Computed values

WC gives L10 AuPd (P4/mmm, tetragonal) a mixing energy relative to Pd and Au in the Fm-3m structure of -64.25 meV/atom.